DFT results

- cleavage of adsorbed SiBrI3 into adsorbed SiI3 and one Br adatom on the Si-terminated (021) face of TiSi2 in the C49 structure (lattice constants ordered a < c < b): rev-vdW-DF2 (remark: a lower path, on which other bonds change too, may exist; further bonds break past the saddle) Br-Si distance in the transition state (breaking bond) 2.53 Å, magnitude of the transition state's imaginary frequency (rigid slab) 54 cm-1, net Bader charge on the adsorbate in the transition state -0.34 e, zero-point correction to the forward barrier -0.02 eV